Calculated properties

Q: What does r2SCAN+U give for Ba4FeRuO8 [Cmmm] (absolute temperature 300 K)?
A: The cubic forces at classical thermal displacements percent of harmonic is 16, the four phonon percent of heat carrying phonons scattering is 5 and the tunnelling percent of conductivity is 6.

Task: estimate the DFT (r2SCAN) result for half-Heusler HfCoAs (absolute temperature 300 K).
Answer: cubic forces at classical thermal displacements percent of harmonic 11, four phonon percent of heat carrying phonons scattering 4 and tunnelling percent of conductivity 0.00

Q: What does r2SCAN+U give for Ca2Co3O8 [P-1]?
A: The rms displacement along one axis at 298 K (Ca) is 0.075 Å, the rms displacement along one axis at 298 K (Co) is 0.059 Å and the rms displacement along one axis at 298 K (O) is 0.075 Å.

Q: What does DFT (r2SCAN) give for PbBAsO5 [P31] (remark: signs depend on the cell's orientation)?
A: The ions' part of the Pockels coefficient (r33) is -1.20 pm/V, the ions' part of the Pockels coefficient (r22) is 0.53 pm/V, the ions' part of the Pockels coefficient (r11) is -0.63 pm/V, the ions' part of the Pockels coefficient (r41) is 0.30 pm/V, the ions' part of the Pockels coefficient (r51) is -0.04 pm/V and the ions' part of the Pockels coefficient (r13) is -0.32 pm/V.

Task: estimate the r2SCAN+U and PBEsol+U result for Sr2MnO4 [I4/mmm].
Answer: static permittivity 23

Q: What does r2SCAN+rVV10 give for Ni3P2Se8 [P-3m1] (absolute temperature 600 K)?
A: The median free path (heat carriers) is 14 nm, the median speed (heat carriers) is 1.6 km/s and the median lifetime (heat carriers) is 8.5 ps.

Q: What does r2SCAN+rVV10 give for MnS6F2 [C2/m]?
A: The volume is 18 Å³/atom.

Q: What does r2SCAN + spin-orbit coupling give for conduction electrons in AgAl3As2Se2 [P-4m2]?
A: The Seebeck coefficient at 600 K (doping 1e+18 per cm³) is -411 μV/K, the Seebeck coefficient at 600 K (doping 1e+19 per cm³) is -237 μV/K and the Seebeck coefficient at 600 K (doping 1e+20 per cm³) is -137 μV/K.

Q: What does r2SCAN + spin-orbit coupling give for holes in chalcopyrite CuInSe2 [I-42d] (remark: The undoped crystal's own electrons and holes change the coefficient by 10 μV/K or more up to 10¹⁹ per cm³ at 300 K, up to 10²⁰ at 600 K and up to 10²⁰ at 900 K, and the second set's often at heavier doping and lower temperature too. Those values, of which some even have their sign reversed, hang on the gap, and on giving electrons and holes the same relaxation time. r2SCAN can close a real gap)?
A: The Seebeck coefficient at 300 K (doping 1e+18 per cm³) is -36 μV/K, the Seebeck coefficient at 300 K (doping 1e+19 per cm³) is 196 μV/K, the Seebeck coefficient at 300 K (doping 1e+20 per cm³) is 174 μV/K and the Seebeck coefficient at 300 K (doping 1e+21 per cm³) is 68 μV/K.

Task: estimate the DFT (r2SCAN) result for La2O3 [R-3c].
Answer: mean longitudinal polar phonon 65 meV

Q: What does DFT (r2SCAN) give for Li4RuTcO6 [C2]?
A: The rms displacement along one axis at 298 K (Li) is 0.126 Å, the rms displacement along one axis at 298 K (Ru) is 0.057 Å, the rms displacement along one axis at 298 K (Tc) is 0.058 Å and the rms displacement along one axis at 298 K (O) is 0.074 Å.

Q: What does r2SCAN + spin-orbit coupling give for hole transport in Pd3S [Cmcm] (remark: The undoped crystal's own electrons and holes change the coefficient by 10 μV/K or more up to 10²¹ per cm³ at 300 K, up to 10²¹ at 600 K and up to 10²¹ at 900 K, and the second set's often at heavier doping and lower temperature too. Those values, of which some even have their sign reversed, hang on the overlap, and on giving electrons and holes the same relaxation time. r2SCAN can close a real gap. HSE06 gives these bands no gap)?
A: The Seebeck coefficient at 600 K (doping 1e+18 per cm³) is -6 μV/K, the Seebeck coefficient at 600 K (doping 1e+19 per cm³) is -6 μV/K, the Seebeck coefficient at 600 K (doping 1e+20 per cm³) is -5 μV/K and the Seebeck coefficient at 600 K (doping 1e+21 per cm³) is 6 μV/K.

Q: What does DFT (r2SCAN) give for SnP2N4 [Cmm2] (at 600 K)?
A: The frequency below which heat is carried (50%) is 54 cm-1 and the frequency below which heat is carried (90%) is 225 cm-1.

Task: estimate the r2SCAN + spin-orbit coupling result for conduction electrons in Na2PdF4 [P21/c] (remark: The undoped crystal's own electrons and holes change the coefficient by 10 μV/K or more up to 10¹⁸ per cm³ at 900 K, and the second set's often at heavier doping and lower temperature too. Those values hang on the gap, and on giving electrons and holes the same relaxation time. r2SCAN usually makes a gap too narrow. HSE06 gives these bands a gap of 3.61 eV; The electrons are so heavy that they may hop rather than move in bands, which the calculation assumes).
Answer: Seebeck coefficient at 300 K (doping 1e+18 per cm³) -861 μV/K, Seebeck coefficient at 300 K (doping 1e+19 per cm³) -663 μV/K, Seebeck coefficient at 300 K (doping 1e+20 per cm³) -464 μV/K and Seebeck coefficient at 300 K (doping 1e+21 per cm³) -262 μV/K

Q: What does r2SCAN + spin-orbit coupling give for electrons in Mg3ZnO4 [Pmmm]?
A: The highest power factor over relaxation time (300 K) is 2.4 ×10¹⁰ W/(m K² s), the highest power factor over relaxation time (600 K) is 6.7 ×10¹⁰ W/(m K² s) and the highest power factor over relaxation time (900 K) is 12 ×10¹⁰ W/(m K² s).

Task: estimate the DFT (r2SCAN) result for Sc3BO6 [Cmc21].
Answer: hole Frohlich coupling 3.64, hole polaron binding 320 meV and mean longitudinal polar phonon 84 meV

Task: estimate the DFT (r2SCAN) result for BaAuF6 [P-1] (absolute temperature 300 K).
Answer: median free path (heat carriers) 8.7 nm, median speed (heat carriers) 1.9 km/s and median lifetime (heat carriers) 4.4 ps

Task: estimate the DFT (r2SCAN) result for Y3IrO6 [R-3] (absolute temperature 600 K).
Answer: cubic forces at classical thermal displacements percent of harmonic 22, four phonon percent of heat carrying phonons scattering 8 and tunnelling percent of conductivity 15

Q: What does r2SCAN + spin-orbit coupling give for TaO2 [I41/a] (remark: The undoped crystal's own electrons and holes change the coefficient by 10 μV/K or more up to 10¹⁹ per cm³ at 600 K and up to 10²⁰ at 900 K, and the second set's often at heavier doping and lower temperature too. Those values, of which some even have their sign reversed, hang on the gap, and on giving electrons and holes the same relaxation time. r2SCAN usually makes a gap too narrow. HSE06 gives these bands a gap of 1.32 eV; The holes are so heavy that they may hop rather than move in bands, which the calculation assumes)?
A: The undoped conductivity over relaxation time (600 K) is 0.020 ×10¹⁸ per Ω m s and the undoped conductivity over relaxation time (900 K) is 0.28 ×10¹⁸ per Ω m s.

Task: estimate the r2SCAN+U result for Cu2AlCrO4 [P-3m1] (absolute temperature 300 K).
Answer: cubic forces at classical thermal displacements percent of harmonic 14, four phonon percent of heat carrying phonons scattering 9 and tunnelling percent of conductivity 1

Q: What does r2SCAN and r2SCAN+rVV10 give for Sr5SeS4 [C2/m]?
A: The electronic permittivity is 4.39, the ionic permittivity is 5.86, the refractive index is 2.09, the birefringence is 0.001, the reflectance below the gap is 0.125 and the electronic polarisability is 35.2 Å³ per formula unit.

Task: estimate the DFT (r2SCAN) result for BaY2O4 [Cmcm].
Answer: energy of formation -3.5 eV/atom

Q: What does DFT (r2SCAN) give for InF3 [R-3c] (at 300 K)?
A: The lattice thermal conductivity within one 100 nm grain (a) is 3.5 W/(m K), the lattice thermal conductivity within one 100 nm grain (b) is 3.5 W/(m K) and the lattice thermal conductivity within one 100 nm grain (c) is 5.0 W/(m K).

Task: estimate the r2SCAN + spin-orbit coupling result for conduction electrons in ScF3 [R-3c].
Answer: Seebeck coefficient at 300 K (doping 1e+18 per cm³) -759 μV/K, Seebeck coefficient at 300 K (doping 1e+19 per cm³) -561 μV/K, Seebeck coefficient at 300 K (doping 1e+20 per cm³) -363 μV/K and Seebeck coefficient at 300 K (doping 1e+21 per cm³) -170 μV/K

Q: What does r2SCAN and r2SCAN+rVV10 give for C8H6CdClN3O3S [P21] (remark: signs depend on the cell's orientation)?
A: The electrons' part of the Pockels coefficient (r41) is -0.06 pm/V, the electrons' part of the Pockels coefficient (r61) is -0.03 pm/V, the electrons' part of the Pockels coefficient (r12) is -0.02 pm/V, the electrons' part of the Pockels coefficient (r43) is -0.09 pm/V, the electrons' part of the Pockels coefficient (r52) is -0.04 pm/V and the electrons' part of the Pockels coefficient (r63) is -0.06 pm/V.

Q: What does r2SCAN + spin-orbit coupling give for holes in Ag3WO3F3 [R3]?
A: The highest power factor over relaxation time (300 K) is 14 ×10¹⁰ W/(m K² s), the highest power factor over relaxation time (600 K) is 20 ×10¹⁰ W/(m K² s) and the highest power factor over relaxation time (900 K) is 19 ×10¹⁰ W/(m K² s).

Q: What does DFT (r2SCAN) give for CaMg2MoN4 [Pmn21]?
A: The strongest Raman line is 883 cm-1, the strongest Raman line percent of area is 39, the strongest Raman line efficiency is 350 ×10⁻⁹ per cm per sr, the total Raman efficiency is 890 ×10⁻⁹ per cm per sr and the mean electronic permittivity is 4.93.

Task: estimate the DFT (r2SCAN) result for D023 Pd3In.
Answer: mean on site force constant (Pd) 118 N/m and mean on site force constant (In) 117 N/m

Task: estimate the HSE06 + spin-orbit coupling result for conduction electrons in ordered Mg0.5Hg0.25Zn0.25Se [I-42m].
Answer: highest power factor over relaxation time (300 K) 1.6 ×10¹⁰ W/(m K² s), highest power factor over relaxation time (600 K) 4.4 ×10¹⁰ W/(m K² s) and highest power factor over relaxation time (900 K) 7.8 ×10¹⁰ W/(m K² s)

Task: estimate the HSE06 + spin-orbit coupling result for hole transport in CsCu3O2 [P-3m1].
Answer: highest power factor over relaxation time (300 K) 14 ×10¹⁰ W/(m K² s), highest power factor over relaxation time (600 K) 35 ×10¹⁰ W/(m K² s) and highest power factor over relaxation time (900 K) 55 ×10¹⁰ W/(m K² s)

Task: estimate the DFT (r2SCAN) result for BiMg2AlO6 [R3].
Answer: elastic constant (C11) 316 GPa, elastic constant (C12) 115 GPa, elastic constant (C13) 98.4 GPa, elastic constant (C33) 295 GPa, elastic constant (C44) 98.2 GPa and elastic constant (C14) 6.1 GPa

Task: estimate the HSE06 + spin-orbit coupling result for conduction electrons in CsAgCl2 [P4/nmm].
Answer: Seebeck coefficient at 900 K (doping 1e+18 per cm³) -506 μV/K, Seebeck coefficient at 900 K (doping 1e+19 per cm³) -310 μV/K and Seebeck coefficient at 900 K (doping 1e+20 per cm³) -134 μV/K